First-principles data

* cubic tungstic oxide (Im-3), conduction-band electrons: r2SCAN+SOC (remark: The undoped crystal's own electrons and holes change the coefficient by 10 μV/K or more up to 10¹⁸ per cm³ at 900 K, and the second set's often at heavier doping and lower temperature too. Those values hang on the gap, and on giving electrons and holes the same relaxation time. r2SCAN usually makes a gap too narrow. HSE06 gives these bands a gap of 1.89 eV) Seebeck coefficient at 300 K (doping 1e+18 per cm³) -423 μV/K, Seebeck coefficient at 300 K (doping 1e+19 per cm³) -235 μV/K, Seebeck coefficient at 300 K (doping 1e+20 per cm³) -113 μV/K, Seebeck coefficient at 300 K (doping 1e+21 per cm³) -45 μV/K
* RbSr2Nb3O10 (P4/mmm), holes: HSE06+SOC Seebeck coefficient at 300 K (doping 1e+18 per cm³) 758 μV/K, Seebeck coefficient at 300 K (doping 1e+19 per cm³) 560 μV/K, Seebeck coefficient at 300 K (doping 1e+20 per cm³) 362 μV/K, Seebeck coefficient at 300 K (doping 1e+21 per cm³) 165 μV/K
* CdCl2 (R-3m), holes: r2SCAN+SOC Seebeck coefficient at 300 K (doping 1e+18 per cm³) 786 μV/K, Seebeck coefficient at 300 K (doping 1e+19 per cm³) 588 μV/K, Seebeck coefficient at 300 K (doping 1e+20 per cm³) 390 μV/K, Seebeck coefficient at 300 K (doping 1e+21 per cm³) 195 μV/K
* YAlS3 (Pnma), electrons: HSE06+SOC Seebeck coefficient at 300 K (doping 1e+18 per cm³) -605 μV/K, Seebeck coefficient at 300 K (doping 1e+19 per cm³) -408 μV/K, Seebeck coefficient at 300 K (doping 1e+20 per cm³) -222 μV/K, Seebeck coefficient at 300 K (doping 1e+21 per cm³) -83 μV/K
* theta-tantalum mononitride, conduction-band electrons: r2SCAN+SOC (remark: The undoped crystal's own electrons and holes change the coefficient by 10 μV/K or more up to 10²⁰ per cm³ at 300 K, up to 10²⁰ at 600 K and up to 10²¹ at 900 K, and the second set's often at heavier doping and lower temperature too. Those values, of which some even have their sign reversed, hang on the overlap, and on giving electrons and holes the same relaxation time. r2SCAN can close a real gap. HSE06 gives these bands no gap) Seebeck coefficient at 300 K (doping 1e+18 per cm³) 15 μV/K, Seebeck coefficient at 300 K (doping 1e+19 per cm³) 8 μV/K, Seebeck coefficient at 300 K (doping 1e+20 per cm³) -47 μV/K, Seebeck coefficient at 300 K (doping 1e+21 per cm³) -37 μV/K
* rhombohedral Bi2Se3 (R-3m), electrons: r2SCAN+SOC (remark: The undoped crystal's own electrons and holes change the coefficient by 10 μV/K or more up to 10¹⁸ per cm³ at 300 K, up to 10¹⁹ at 600 K and up to 10¹⁹ at 900 K, and the second set's often at heavier doping and lower temperature too. Those values hang on the gap, and on giving electrons and holes the same relaxation time. r2SCAN usually makes a gap too narrow. HSE06 gives these bands a gap of 0.09 eV) Seebeck coefficient at 300 K (doping 1e+18 per cm³) -157 μV/K, Seebeck coefficient at 300 K (doping 1e+19 per cm³) -99 μV/K, Seebeck coefficient at 300 K (doping 1e+20 per cm³) -47 μV/K
* tetragonal As4SiSnZn2 (I-4), conduction-band electrons: r2SCAN+SOC Seebeck coefficient at 300 K (doping 1e+18 per cm³) -183 μV/K, Seebeck coefficient at 300 K (doping 1e+19 per cm³) -107 μV/K, Seebeck coefficient at 300 K (doping 1e+20 per cm³) -64 μV/K
* rhombohedral erbium oxide fluoride, conduction-band electrons: r2SCAN+SOC Seebeck coefficient at 300 K (doping 1e+18 per cm³) -666 μV/K, Seebeck coefficient at 300 K (doping 1e+19 per cm³) -467 μV/K, Seebeck coefficient at 300 K (doping 1e+20 per cm³) -269 μV/K, Seebeck coefficient at 300 K (doping 1e+21 per cm³) -82 μV/K
* orthorhombic Cd2MgO4Zn (Imma), mobile holes (h⁺): r2SCAN+SOC (remark: The undoped crystal's own electrons and holes change the coefficient by 10 μV/K or more up to 10¹⁸ per cm³ at 900 K, and the second set's often at heavier doping and lower temperature too. Those values hang on the gap, and on giving electrons and holes the same relaxation time. r2SCAN usually makes a gap too narrow. HSE06 gives these bands a gap of 1.92 eV) Seebeck coefficient at 300 K (doping 1e+18 per cm³) 692 μV/K, Seebeck coefficient at 300 K (doping 1e+19 per cm³) 495 μV/K, Seebeck coefficient at 300 K (doping 1e+20 per cm³) 304 μV/K, Seebeck coefficient at 300 K (doping 1e+21 per cm³) 139 μV/K
* orthorhombic calcium magnesium dioxide (Pnma), mobile holes (h⁺): HSE06+SOC Seebeck coefficient at 300 K (doping 1e+18 per cm³) 672 μV/K, Seebeck coefficient at 300 K (doping 1e+19 per cm³) 474 μV/K, Seebeck coefficient at 300 K (doping 1e+20 per cm³) 280 μV/K, Seebeck coefficient at 300 K (doping 1e+21 per cm³) 111 μV/K
* orthorhombic InSbSe3 (Cmc21), conduction-band electrons: r2SCAN+SOC (remark: The undoped crystal's own electrons and holes change the coefficient by 10 μV/K or more up to 10¹⁸ per cm³ at 600 K and up to 10¹⁹ at 900 K, and the second set's often at heavier doping and lower temperature too. Those values hang on the gap, and on giving electrons and holes the same relaxation time. r2SCAN usually makes a gap too narrow. HSE06 gives these bands a gap of 0.58 eV) Seebeck coefficient at 300 K (doping 1e+18 per cm³) -341 μV/K, Seebeck coefficient at 300 K (doping 1e+19 per cm³) -169 μV/K, Seebeck coefficient at 300 K (doping 1e+20 per cm³) -65 μV/K, Seebeck coefficient at 300 K (doping 1e+21 per cm³) -42 μV/K
* rhombohedral boron subarsenide (R-3m), conduction-band electrons: r2SCAN+SOC Seebeck coefficient at 300 K (doping 1e+18 per cm³) -483 μV/K, Seebeck coefficient at 300 K (doping 1e+19 per cm³) -288 μV/K, Seebeck coefficient at 300 K (doping 1e+20 per cm³) -119 μV/K, Seebeck coefficient at 300 K (doping 1e+21 per cm³) -33 μV/K